First-principles data

When SnGeSi2 (space group I-42d) is calculated with r2SCAN meta-GGA (remark: signs depend on the cell's orientation), the piezoelectric matrix element e14 (stress-charge form) is 0.04 C/m2 and the piezoelectric matrix element e36 (stress-charge form) is 0.02 C/m2. When MgV3O6 (space group P1) is calculated with r²SCAN+U and HSE06 (remark: signs depend on the cell's orientation), the piezoelectric matrix element e11 (stress-charge form) is 0.07 C/m2, the piezoelectric matrix element e12 (stress-charge form) is -0.30 C/m2, the piezoelectric matrix element e13 (stress-charge form) is 0.02 C/m2, the piezoelectric matrix element e14 (stress-charge form) is 0.20 C/m2, the piezoelectric matrix element e15 (stress-charge form) is 0.10 C/m2 and the piezoelectric matrix element e16 (stress-charge form) is -0.17 C/m2. When α-hydrogen iodate is calculated with r²SCAN+rVV10 and r²SCAN (remark: signs depend on the cell's orientation), the piezoelectric matrix element e14 (stress-charge form) is -0.56 C/m2, the piezoelectric matrix element e25 (stress-charge form) is -0.52 C/m2 and the piezoelectric matrix element e36 (stress-charge form) is -0.65 C/m2. When LaMnSbO6 (space group P312) is calculated with r²SCAN+U and HSE06 (remark: signs depend on the cell's orientation), the piezoelectric matrix element e14 (stress-charge form) is 0.07 C/m2 and the piezoelectric matrix element e22 (stress-charge form) is -0.50 C/m2.